Calculated properties

| compound | symmetry | system | method | remark | result |
|---|---|---|---|---|---|
| S2 Sb2 Se1 | Pnma | (1 0 0) surface plane, top layer S, then SbS, from the bulk band edges | r²SCAN+rVV10 | - | electron affinity 4.50 eV |
| Ir1 O6 Y2 | P21/c | - | r²SCAN | - | formation energy -2.47 eV per atom |
| Cd1 Hg1 O2 | R-3m | (11-20) surface plane, top layer Cd1 Hg1 O2, then Cd1 Hg1 O2, from the bulk band edges | r²SCAN | - | ionization potential 5.35 eV |
| monoclinic gallium(III) oxide | - | Al_Ga–Hf_Ga center | HSE | - | binding energy (positive if they attract) (Fermi level at the host's own trapped hole's level) 0.03 eV; binding energy (positive if they attract) (Fermi level at mid-gap) 0.03 eV; binding energy (positive if they attract) (Fermi level at the conduction band's bottom) 0.03 eV; binding energy (positive if they attract) (between neutral defects) 0.03 eV |
| 4H-silicon carbide | - | point defect Ti_Si, 2a site at x = 0, y = 0, z = 0, growth conditions giving the lowest defect formation energy | r²SCAN with HSE06 band edges | - | formation energy with Fermi level in mid gap 2.33 eV |
| Ca2 O3 Sr1 | P-3m1 | (10-11) surface plane, top layer a half-occupied layer of Sr, then O, from the bulk band edges | HSE | - | electron affinity -0.84 eV |
| HZO | Pc | Ta_Hf–H_i center, compositionally ordered alloy | r²SCAN | some electrons of Ta_Hf–H_i(-3) may be the host's own | binding energy (positive if they attract) (Ta_Hf(-2) + H_i(-1) → Ta_Hf–H_i(-3)) 0.48 eV |
| O2 Sb2 Se3 Sr2 | C2/m | point defect Li_Sr, growth conditions giving the lowest defect formation energy | r²SCAN with HSE06 band edges | By its imaginary polar vibration the perfect crystal would distort at 0 K, and these numbers are for the undistorted form | formation energy with Fermi level at valence band top (charge 0) 0.41 eV; formation energy with Fermi level at valence band top (charge -1) 0.41 eV |